Computed values

| crystal | symmetry | case | theory | result |
|---|---|---|---|---|
| CoNi3Mn2 | P3m1 | - | TASK | net moment 1.9 μB per atom |
| Rh<sub>2</sub>CuAl | P4/mmm, tetragonal | at the lattice parameters of Ni<sub>2</sub>CuAl | DFT (PBEsol) | resistivity times mean free path, ρλ (in the basal plane) 5.602 10⁻¹⁶ Ω m²; resistivity times mean free path, ρλ (along c) 6.312 10⁻¹⁶ Ω m² |
| 3C-SiC | F-43m | +1.5% biaxial strain in the (110) plane | PET-MAD-S 1.6 (machine-learned potential) | energy relative to the unstrained cell 7.671 meV/atom; mean in-plane stress, positive in tension 7.602 GPa |
| RuNiAgAl<sub>2</sub> | I4mm, tetragonal | - | PET-OMat-S (machine-learned potential) | energy of formation -0.4 eV per atom |